{"formula": "AuLa4NaO8", "sg": "Cmmm", "xc": "r2SCAN shifted to the HSE06 gap", "direct absorption onset at α = 1 μm⁻¹ [eV]": 4.69, "calculated absorption onset relative to the band gap [eV]": 0.97, "direct absorption onset at α = 10 μm⁻¹ [eV]": 5.43, "α at 589 nm (direct transitions only) [per μm]": 0.00, "ideal PCE at 0.5 μm absorber thickness (direct transitions only) [%]": 0.0}